[SOGGA] HfTi2C2 (space group R-3m), (11-20)-oriented surface, film thickness 7.9 Å: calculated band gap = 0.00 eV
[r2SCAN+SOC] Zr8Au (space group I4/mmm), (100)-oriented surface, film thickness 9.5 Å: calculated band gap = 0.00 eV
[DFT-HSE06] Ge2ZrF8 (space group C2/m): calculated band gap = 5.65 eV
[DFT-PBEsol] CoIn8 (space group P-62m): calculated band gap = 0.00 eV
[GW (G0W0 from r2SCAN)] ordered Rb0.5K0.5Cl2 (space group P-1): calculated band gap = 5.37 eV
[DFT-HSE06] Mg4RhPd2Au (space group R-3m), (11-20) surface, 11.1 Å film: calculated band gap = 0.00 eV
[DFT-HSE06] ordered In0.5Ga0.1Al0.4P0.6Sb0.4 (space group Cm): calculated band gap = 0.00 eV
[r2SCAN+SOC] Ba3Pd2Ga2 (space group Immm), (100) surface, 10.9 Å film: calculated band gap = 0.00 eV
[DFT-HSE06] ordered Hg0.75Zn0.25S (space group Cm), (010)-oriented surface, film thickness 10.1 Å: calculated band gap = 1.71 eV
[DFT-HSE06] Ta2RuNiSi2 (space group R3m), (11-20)-oriented surface, film thickness 4.1 Å: calculated band gap = 0.23 eV
[DFT-HSE06] PbSn3S4 (space group Pm): calculated band gap = 0.85 eV
[DFT-HSE06] TiAl5 (space group Cmmm), (010)-oriented surface, film thickness 12.5 Å: calculated band gap = 0.00 eV
[DFT-HSE06] AgCd2AlO4 (space group I-42m), (100)-oriented surface, film thickness 5.1 Å: calculated band gap = 2.07 eV
[HSE12s] Ta2W3, film, in (001) orientation,, approximately 8 Å thick, {100} in cubic notation: calculated band gap = 0.00 eV
[DFT-r2SCAN] ScOsGe (space group P-62m), (10-10)-oriented surface, film thickness 6.0 Å: calculated band gap = 0.00 eV
[DFT-HSE06] KMnCl3 (space group P4/mbm), (100) surface, 10.3 Å film (remark: not the ground state): calculated band gap = 4.13 eV